Calculations on a perovskite holmium scandate(0 0 1) slab with DFT-r2SCAN yield a surface energy of 1.53 J/m².

With r2SCAN+U+rVV10, we obtain for a cubic STO(0 0 1) slab (space group Pm-3m) a surface energy of 1.46 J/m².

With r2SCAN+rVV10, we obtain for the (011) surface of Ba3Sr4O7 (space group Immm) a surface energy of 0.76 J/m².

Calculations on a Cu<sub>3</sub>NiTi<sub>8</sub>(1 1 1) slab (space group P4/mmm) with DFT-r2SCAN yield a surface energy of 2.05 J/m².